{"formula": "SrPtCuGe2", "sg": "I-4m2", "xc": "DFT-r2SCAN", "Pt 5d orbital occupancy per atom": 9.1, "platinum 5d band centre (filled states only, Fermi level at zero) [eV]": -3.65, "Cu 3d orbital occupancy per atom": 9.7, "copper 3d band centre (filled states only, Fermi level at zero) [eV]": -3.21, "Ge 4s orbital occupancy per atom": 1.6, "germanium 4s band centre (filled states only, Fermi level at zero) [eV]": -8.87}
{"formula": "NiAuSn", "sg": "Pnma", "xc": "DFT-r2SCAN", "Ni 3d orbital occupancy per atom": 9.0, "nickel 3d band centre (filled states only, Fermi level at zero) [eV]": -1.75, "Au 5d orbital occupancy per atom": 9.6, "gold 5d band centre (filled states only, Fermi level at zero) [eV]": -4.86, "Sn 5s orbital occupancy per atom": 1.6, "tin 5s band centre (filled states only, Fermi level at zero) [eV]": -7.82}